Relaxed structures from a DFT study of interstitial B at the 30° Shockley partial in Ge (Fd-3m)

They can include metastable forms and reference structures, such as a clean host or a free molecule. Learned potentials proposed many of the starting structures, and made any amorphous part.

The defect in the dipole's cell (BGe576, charge +1), relaxed in r2SCAN:
577
Lattice="21.4749 -19.7064 0.976 20.3655 19.7064 -0.8394 0 0 16.0607" pbc="T T T"
Ge 12.505 9.443 -0.333
Ge 28.768 10.232 -0.286
Ge 17.215 6.148 -0.158
Ge 26.487 6.943 -0.177
Ge 19.518 9.418 -0.151
Ge 26.466 9.396 -0.198
Ge 14.846 10.249 -0.218
Ge 14.871 12.722 -0.201
Ge 24.167 13.506 -0.152
Ge 17.27 3.687 -0.084
Ge 24.236 3.672 -0.054
Ge 24.178 6.128 -0.126
Ge 19.537 6.957 -0.129
Ge 21.839 10.23 -0.149
Ge 21.851 12.691 -0.124
Ge 17.215 13.521 -0.135
Ge 17.283 15.983 -0.059
Ge 24.211 15.967 -0.085
Ge 21.93 2.858 -0.034
Ge 19.625 16.808 -0.037
Ge 19.734 -0.418 0.101
Ge 15.193 0.406 0.082
Ge 22.033 0.399 0.087
B 28.744 0.426 0.128
Ge 17.575 -3.7 0.229
Ge 19.878 -2.877 0.207
Ge 12.931 -0.431 0.157
Ge 26.815 -0.316 0.165
Ge 24.569 -3.661 0.253
Ge 12.966 -2.905 0.289
Ge 26.874 -2.796 0.304
Ge 29.32 -6.934 0.443
Ge 10.744 -6.314 0.457
Ge 31.649 -6.064 0.545
Ge 10.738 -3.905 0.455
Ge 31.62 -3.567 0.491
Ge 8.407 -7.039 0.576
Ge 6.146 -2.898 0.692
Ge 34.007 -2.826 0.853
Ge 6.217 -0.41 0.867
Ge 3.962 0.431 0.964
Ge 41.318 -0.427 1.097
Ge 39.034 0.413 1.149
Ge 4.242 2.89 1.2
Ge 34.206 -0.374 1.276
Ge 6.607 3.694 1.279
Ge 6.651 6.163 1.373
Ge 34.557 3.751 1.484
Ge 34.577 6.188 1.534
Ge 8.997 6.952 1.587
Ge 11.341 10.287 1.649
Ge 32.251 2.972 1.708
Ge 29.94 6.979 1.671
Ge 29.935 9.423 1.69
Ge 9.606 -0.658 1.786
Ge 29.875 -0.274 1.848
Ge 11.432 2.815 1.757
Ge 13.749 3.679 1.839
Ge 13.704 6.148 1.752
Ge 27.654 6.109 1.809
Ge 16.033 6.965 1.831
Ge 16.021 9.431 1.803
Ge 25.31 10.215 1.818
Ge 25.312 12.668 1.837
Ge 27.699 3.648 1.863
Ge 20.702 6.136 1.89
Ge 23.017 6.949 1.88
Ge 22.995 9.405 1.857
Ge 18.352 10.237 1.851
Ge 18.372 12.701 1.876
Ge 20.7 13.515 1.891
Ge 23.083 16.803 1.944
Ge 18.445 2.863 1.951
Ge 25.39 2.857 1.969
Ge 20.758 3.677 1.96
Ge 20.761 15.976 1.965
Ge 16.276 -0.42 2.145
Ge 23.199 -0.417 2.107
Ge 11.748 0.386 2.137
Ge 18.576 0.405 2.108
Ge 25.479 0.401 2.079
Ge 18.779 -16.821 2.185
Ge 21.097 -15.986 2.164
Ge 21.145 -13.525 2.249
Ge 21.055 -3.692 2.226
Ge 16.413 -2.88 2.235
Ge 23.362 -2.871 2.237
Ge 16.519 -12.7 2.3
Ge 23.469 -12.704 2.267
Ge 16.521 -10.248 2.333
Ge 23.483 -10.24 2.305
Ge 18.832 -9.426 2.297
Ge 18.806 -6.97 2.288
Ge 25.797 -6.956 2.337
Ge 14.166 -6.177 2.348
Ge 21.118 -6.15 2.281
Ge 14.121 -3.719 2.295
Ge 28.065 -3.661 2.331
Ge 32.128 0.604 2.296
Ge 25.81 -9.422 2.354
Ge 28.121 -6.127 2.422
Ge 9.583 -3.015 2.429
Ge 30.344 -2.705 2.38
Ge 30.489 -10.267 2.52
Ge 11.889 -9.485 2.45
Ge 11.876 -7.042 2.475
Ge 32.831 -6.932 2.578
Ge 7.254 -6.228 2.602
Ge 7.28 -3.787 2.645
Ge 35.182 -6.15 2.771
Ge 35.223 -3.68 2.843
Ge 7.592 0.378 2.792
Ge 37.6 -2.893 2.925
Ge 2.856 -0.428 2.964
Ge 0.575 0.417 3.018
Ge 37.88 -0.433 3.132
Ge 35.607 0.395 3.21
Ge 7.807 2.828 3.268
Ge 35.698 2.872 3.434
Ge 10.174 6.091 3.63
Ge 33.421 6.995 3.562
Ge 10.173 3.592 3.69
Ge 31.083 3.864 3.683
Ge 31.083 6.271 3.69
Ge 12.506 6.951 3.733
Ge 12.508 9.437 3.685
Ge 28.782 10.221 3.728
Ge 26.499 6.941 3.826
Ge 26.473 9.398 3.813
Ge 14.846 10.248 3.798
Ge 14.868 12.72 3.816
Ge 14.939 2.861 3.894
Ge 28.844 2.884 3.892
Ge 17.262 3.681 3.936
Ge 17.207 6.144 3.859
Ge 24.184 6.138 3.891
Ge 19.532 6.955 3.888
Ge 19.518 9.416 3.863
Ge 21.84 10.23 3.866
Ge 21.859 12.691 3.888
Ge 17.21 13.52 3.884
Ge 24.179 13.506 3.861
Ge 24.236 15.968 3.923
Ge 28.885 0.417 3.999
Ge 21.931 2.863 3.983
Ge 24.233 3.684 3.962
Ge 17.271 15.983 3.959
Ge 19.611 16.807 3.98
Ge 19.766 -0.413 4.117
Ge 26.611 -0.399 4.12
Ge 15.066 0.404 4.133
Ge 22.057 0.406 4.106
Ge 22.234 -16.816 4.165
Ge 17.634 -15.987 4.209
Ge 24.569 -15.983 4.19
Ge 17.584 -3.698 4.244
Ge 19.885 -2.872 4.223
Ge 12.761 -0.457 4.236
Ge 17.67 -13.529 4.289
Ge 24.627 -13.519 4.278
Ge 19.986 -12.705 4.264
Ge 26.964 -12.704 4.346
Ge 19.993 -10.244 4.302
Ge 22.312 -9.425 4.308
Ge 15.339 -6.981 4.345
Ge 22.29 -6.964 4.298
Ge 17.644 -6.155 4.296
Ge 24.61 -6.148 4.329
Ge 24.551 -3.687 4.267
Ge 12.967 -2.907 4.312
Ge 26.864 -2.85 4.307
Ge 13.062 -10.279 4.43
Ge 26.988 -10.232 4.375
Ge 15.362 -9.433 4.35
Ge 29.325 -9.415 4.498
Ge 29.33 -6.93 4.45
Ge 10.697 -6.187 4.48
Ge 31.659 -6.05 4.534
Ge 10.681 -3.721 4.487
Ge 31.651 -3.544 4.451
Ge 8.403 -7.035 4.594
Ge 6.194 -2.931 4.698
Ge 6.427 -0.462 4.811
Ge 34.061 -2.847 4.852
Ge 4.132 0.409 4.92
Ge 32.264 0.609 4.886
Ge 41.249 -0.426 5.139
Ge 34.433 -0.414 5.198
Ge 38.961 0.414 5.193
Ge 4.271 2.88 5.201
Ge 6.626 3.688 5.273
Ge 6.662 6.16 5.377
Ge 34.578 3.76 5.461
Ge 34.588 6.198 5.542
Ge 32.282 2.962 5.579
Ge 9.004 6.954 5.596
Ge 29.945 7.007 5.735
Ge 29.937 9.443 5.734
Ge 11.339 10.298 5.66
Ge 11.4 2.797 5.789
Ge 13.691 6.139 5.776
Ge 27.651 6.15 5.842
Ge 16.025 6.956 5.849
Ge 16.019 9.424 5.818
Ge 25.31 10.21 5.833
Ge 30.236 -0.365 5.95
Ge 13.729 3.663 5.863
Ge 27.697 3.697 5.902
Ge 20.704 6.14 5.905
Ge 23.018 6.953 5.895
Ge 22.994 9.408 5.874
Ge 18.352 10.231 5.865
Ge 18.378 12.695 5.886
Ge 25.308 12.663 5.859
Ge 20.706 13.513 5.901
Ge 23.098 16.804 5.946
Ge 18.449 2.867 5.965
Ge 25.4 2.868 5.977
Ge 20.76 3.681 5.976
Ge 20.773 15.974 5.967
Ge 16.309 -0.419 6.115
Ge 23.209 -0.414 6.14
Ge 18.595 0.41 6.099
Ge 25.5 0.412 6.127
Ge 18.762 -16.818 6.201
Ge 21.086 -15.984 6.183
Ge 21.058 -3.688 6.244
Ge 16.418 -2.878 6.243
Ge 21.139 -13.523 6.266
Ge 16.528 -12.693 6.311
Ge 23.464 -12.698 6.284
Ge 16.524 -10.241 6.348
Ge 23.484 -10.235 6.32
Ge 18.835 -9.423 6.314
Ge 18.807 -6.965 6.308
Ge 21.12 -6.148 6.3
Ge 14.127 -3.718 6.317
Ge 28.092 -3.65 6.349
Ge 23.368 -2.871 6.255
Ge 11.576 0.359 6.261
Ge 11.893 -9.475 6.442
Ge 25.813 -9.417 6.371
Ge 11.882 -7.037 6.441
Ge 25.804 -6.95 6.351
Ge 14.173 -6.175 6.357
Ge 28.135 -6.121 6.431
Ge 30.428 -2.793 6.414
Ge 30.492 -10.264 6.533
Ge 32.826 -6.917 6.59
Ge 7.248 -6.237 6.628
Ge 9.55 -3.006 6.579
Ge 7.257 -3.797 6.699
Ge 35.181 -6.155 6.793
Ge 35.228 -3.689 6.87
Ge 37.593 -2.888 6.948
Ge 2.941 -0.427 6.905
Ge 7.405 0.417 6.918
Ge 0.664 0.42 6.96
Ge 37.786 -0.419 7.185
Ge 9.536 -0.653 7.255
Ge 35.488 0.445 7.27
Ge 7.771 2.853 7.304
Ge 35.666 2.91 7.453
Ge 33.43 7 7.574
Ge 10.155 3.603 7.713
Ge 31.154 3.698 7.668
Ge 10.165 6.1 7.65
Ge 31.132 6.156 7.692
Ge 12.501 9.457 7.705
Ge 12.497 6.965 7.752
Ge 26.468 9.403 7.836
Ge 14.848 10.246 7.814
Ge 28.773 10.232 7.755
Ge 14.876 12.715 7.831
Ge 14.954 2.859 7.907
Ge 28.866 2.885 7.903
Ge 24.18 6.138 7.907
Ge 17.214 6.151 7.875
Ge 19.537 6.959 7.904
Ge 26.49 6.952 7.857
Ge 19.518 9.42 7.881
Ge 21.839 10.232 7.884
Ge 21.85 12.693 7.908
Ge 17.22 13.517 7.891
Ge 24.169 13.503 7.88
Ge 24.211 15.965 7.946
Ge 29.056 0.438 8.009
Ge 21.932 2.862 7.997
Ge 17.268 3.69 7.95
Ge 24.238 3.682 7.976
Ge 17.295 15.978 7.962
Ge 19.637 16.808 7.984
Ge 19.738 -0.413 8.138
Ge 26.746 -0.403 8.106
Ge 15.191 0.408 8.119
Ge 22.038 0.404 8.127
Ge 22.255 -16.814 8.165
Ge 17.623 -15.986 8.229
Ge 24.587 -15.983 8.189
Ge 19.882 -2.871 8.239
Ge 12.929 -0.43 8.193
Ge 17.667 -13.526 8.306
Ge 24.636 -13.519 8.285
Ge 19.985 -12.704 8.282
Ge 19.997 -10.242 8.318
Ge 22.316 -9.422 8.325
Ge 22.299 -6.959 8.313
Ge 17.636 -6.152 8.314
Ge 24.621 -6.142 8.344
Ge 17.579 -3.693 8.261
Ge 24.564 -3.68 8.28
Ge 12.965 -2.904 8.322
Ge 26.887 -2.856 8.325
Ge 26.973 -12.71 8.355
Ge 13.048 -10.258 8.446
Ge 26.991 -10.236 8.389
Ge 15.359 -9.436 8.367
Ge 15.33 -6.982 8.363
Ge 29.326 -9.413 8.513
Ge 29.328 -6.927 8.471
Ge 10.745 -6.313 8.49
Ge 10.738 -3.904 8.489
Ge 31.666 -3.57 8.511
Ge 8.409 -7.039 8.614
Ge 31.663 -6.066 8.57
Ge 6.146 -2.899 8.723
Ge 34.06 -2.849 8.879
Ge 6.217 -0.41 8.896
Ge 3.963 0.432 8.99
Ge 41.373 -0.429 9.088
Ge 39.109 0.42 9.114
Ge 4.243 2.892 9.228
Ge 34.359 -0.408 9.277
Ge 6.608 3.698 9.309
Ge 6.653 6.168 9.404
Ge 34.581 3.764 9.511
Ge 34.59 6.201 9.562
Ge 8.998 6.96 9.618
Ge 32.267 3.014 9.72
Ge 29.965 6.972 9.72
Ge 29.945 9.419 9.733
Ge 11.337 10.315 9.69
Ge 9.601 -0.658 9.823
Ge 11.43 2.816 9.789
Ge 13.702 6.151 9.784
Ge 16.02 9.433 9.838
Ge 13.746 3.681 9.871
Ge 27.712 3.687 9.926
Ge 20.704 6.137 9.922
Ge 27.662 6.139 9.854
Ge 16.031 6.966 9.864
Ge 23.018 6.951 9.914
Ge 22.996 9.407 9.89
Ge 18.351 10.239 9.883
Ge 25.312 10.21 9.857
Ge 18.371 12.703 9.908
Ge 25.313 12.665 9.873
Ge 20.698 13.517 9.923
Ge 18.448 2.864 9.982
Ge 25.412 2.863 9.984
Ge 20.761 3.678 9.992
Ge 20.759 15.978 9.996
Ge 23.082 16.805 9.974
Ge 23.252 -0.412 10.126
Ge 30.102 -0.383 10.132
Ge 18.582 0.407 10.144
Ge 25.556 0.408 10.107
Ge 18.793 -16.817 10.199
Ge 21.107 -15.982 10.186
Ge 16.281 -0.419 10.178
Ge 11.744 0.386 10.17
Ge 32.305 0.624 10.161
Ge 21.151 -13.522 10.277
Ge 16.531 -12.692 10.331
Ge 23.474 -12.7 10.296
Ge 23.488 -10.236 10.335
Ge 18.837 -9.421 10.328
Ge 18.812 -6.964 10.318
Ge 21.125 -6.145 10.312
Ge 14.123 -3.717 10.327
Ge 21.065 -3.685 10.256
Ge 16.415 -2.879 10.267
Ge 23.379 -2.869 10.268
Ge 16.526 -10.241 10.364
Ge 25.815 -9.418 10.385
Ge 25.802 -6.952 10.37
Ge 14.169 -6.174 10.381
Ge 28.084 -3.657 10.381
Ge 11.895 -9.478 10.488
Ge 11.879 -7.037 10.51
Ge 28.13 -6.124 10.454
Ge 9.581 -3.016 10.462
Ge 30.412 -2.804 10.46
Ge 30.491 -10.255 10.554
Ge 32.826 -6.891 10.635
Ge 7.253 -6.228 10.637
Ge 7.277 -3.786 10.679
Ge 35.194 -6.152 10.806
Ge 7.584 0.378 10.826
Ge 35.251 -3.688 10.883
Ge 37.63 -2.894 10.949
Ge 2.856 -0.427 10.991
Ge 0.575 0.418 11.043
Ge 38.041 -0.45 11.104
Ge 35.825 0.417 11.126
Ge 7.804 2.829 11.3
Ge 35.737 2.877 11.451
Ge 33.43 6.982 11.597
Ge 10.171 3.594 11.721
Ge 31.095 3.795 11.74
Ge 10.173 6.094 11.661
Ge 31.104 6.221 11.738
Ge 12.505 9.445 11.718
Ge 12.504 6.956 11.763
Ge 28.785 10.216 11.765
Ge 14.845 10.253 11.833
Ge 14.94 2.859 11.923
Ge 17.207 6.144 11.889
Ge 24.19 6.132 11.919
Ge 26.508 6.929 11.883
Ge 19.531 6.956 11.919
Ge 19.517 9.418 11.894
Ge 26.477 9.389 11.856
Ge 21.838 10.232 11.898
Ge 14.867 12.726 11.857
Ge 21.856 12.694 11.921
Ge 17.21 13.522 11.918
Ge 24.176 13.509 11.893
Ge 21.942 2.86 12.009
Ge 28.84 2.875 11.953
Ge 17.262 3.681 11.966
Ge 24.247 3.677 11.989
Ge 17.272 15.985 11.999
Ge 24.23 15.971 11.956
Ge 19.611 16.81 12.015
Ge 19.794 -0.413 12.141
Ge 22.097 0.404 12.134
Ge 22.235 -16.814 12.193
Ge 17.662 -15.977 12.231
Ge 24.57 -15.98 12.219
Ge 26.676 -0.387 12.166
Ge 15.066 0.403 12.162
Ge 28.967 0.429 12.192
Ge 17.685 -13.522 12.318
Ge 24.63 -13.515 12.309
Ge 19.997 -12.699 12.294
Ge 19.999 -10.239 12.332
Ge 22.318 -9.42 12.339
Ge 22.296 -6.959 12.329
Ge 17.646 -6.156 12.327
Ge 17.588 -3.698 12.273
Ge 24.563 -3.68 12.3
Ge 12.966 -2.908 12.343
Ge 19.891 -2.872 12.252
Ge 12.761 -0.457 12.266
Ge 26.967 -12.697 12.377
Ge 26.993 -10.223 12.408
Ge 15.363 -9.438 12.383
Ge 15.341 -6.983 12.376
Ge 24.616 -6.142 12.362
Ge 26.878 -2.843 12.355
Ge 13.064 -10.288 12.464
Ge 29.331 -9.397 12.532
Ge 29.339 -6.904 12.494
Ge 10.697 -6.188 12.514
Ge 10.68 -3.723 12.52
Ge 8.404 -7.039 12.627
Ge 31.663 -5.986 12.608
Ge 31.665 -3.45 12.58
Ge 32.609 0.507 12.606
Ge 6.189 -2.928 12.73
Ge 6.412 -0.459 12.846
Ge 34.119 -2.786 12.876
Ge 4.113 0.41 12.96
Ge 34.761 -0.386 13.124
Ge 41.259 -0.423 13.175
Ge 38.974 0.413 13.233
Ge 4.264 2.881 13.233
Ge 6.621 3.688 13.304
Ge 6.661 6.161 13.408
Ge 34.606 3.725 13.504
Ge 34.592 6.17 13.573
Ge 9.002 6.956 13.626
Ge 32.321 2.909 13.657
Ge 11.338 10.303 13.694
Ge 11.4 2.798 13.818
Ge 13.692 6.136 13.802
Ge 29.945 6.975 13.771
Ge 29.938 9.42 13.765
Ge 13.73 3.661 13.89
Ge 20.705 6.137 13.932
Ge 27.66 6.095 13.895
Ge 23.02 6.947 13.923
Ge 16.025 6.956 13.88
Ge 16.018 9.425 13.85
Ge 22.994 9.404 13.902
Ge 18.351 10.233 13.897
Ge 25.308 10.211 13.865
Ge 18.375 12.697 13.921
Ge 25.306 12.664 13.89
Ge 20.702 13.515 13.934
Ge 18.453 2.864 13.992
Ge 25.4 2.852 14.005
Ge 27.715 3.627 14.006
Ge 20.765 3.678 14.002
Ge 20.766 15.977 14.004
Ge 23.091 16.807 13.981
Ge 16.315 -0.422 14.139
Ge 18.604 0.407 14.119
Ge 18.769 -16.819 14.231
Ge 21.089 -15.984 14.214
Ge 23.245 -0.412 14.176
Ge 25.547 0.403 14.197
Ge 21.142 -13.523 14.298
Ge 16.53 -12.704 14.342
Ge 23.465 -12.698 14.316
Ge 18.835 -9.426 14.345
Ge 18.808 -6.968 14.339
Ge 21.121 -6.148 14.331
Ge 14.128 -3.722 14.347
Ge 21.061 -3.688 14.273
Ge 16.418 -2.882 14.271
Ge 23.371 -2.869 14.287
Ge 11.575 0.359 14.289
Ge 16.524 -10.25 14.38
Ge 23.484 -10.235 14.351
Ge 25.811 -9.416 14.403
Ge 25.8 -6.95 14.386
Ge 14.172 -6.181 14.388
Ge 28.082 -3.647 14.408
Ge 11.89 -9.488 14.475
Ge 11.881 -7.047 14.473
Ge 28.124 -6.116 14.47
Ge 30.363 -2.679 14.523
Ge 29.764 -0.227 14.496
Ge 30.492 -10.26 14.565
Ge 32.823 -6.91 14.633
Ge 9.549 -3.006 14.608
Ge 7.245 -6.234 14.656
Ge 7.255 -3.794 14.727
Ge 35.174 -6.133 14.829
Ge 35.218 -3.659 14.917
Ge 7.402 0.417 14.948
Ge 32.028 0.521 14.916
Ge 37.589 -2.88 14.988
Ge 2.916 -0.424 14.952
Ge 0.629 0.418 15.022
Ge 37.789 -0.415 15.235
Ge 9.534 -0.652 15.281
Ge 7.769 2.852 15.334
Ge 35.491 0.44 15.357
Ge 35.678 2.901 15.508
Ge 33.398 6.945 15.603
Ge 10.154 3.601 15.742
Ge 31.05 3.578 15.74
Ge 10.164 6.097 15.679
Ge 31.092 6.075 15.728
Ge 12.499 6.955 15.778
Ge 14.956 2.858 15.934
Ge 28.794 2.562 15.99
Ge 22.246 -16.816 16.204
Ge 24.58 -15.986 16.224
Ge 17.631 -15.989 16.264
Ge 17.669 -13.529 16.34
Ge 24.632 -13.522 16.317
Ge 19.986 -12.704 16.313
Ge 19.998 -10.242 16.349
Ge 22.301 -6.955 16.344
Ge 17.629 -6.161 16.343
Ge 26.969 -12.714 16.386
Ge 26.988 -10.24 16.42
Ge 15.344 -9.457 16.397
Ge 22.317 -9.418 16.355
Ge 15.322 -6.998 16.393
Ge 24.621 -6.127 16.376
Ge 13.033 -10.298 16.474
Ge 29.321 -9.418 16.545
